Compound & Symmetry & Case & Functional & Average volume per atom [Å³ per atom] \\
\hline
Ni$_3$Ga & I4/mmm & uniaxial strain ε = +0.75% along [110] & GGA-PBEsol & 11.0 \\
InGa$_3$Al$_3$As$_7$ & R3m & - & PET-MAD-S 1.6 (machine-learned potential) & 23.6 \\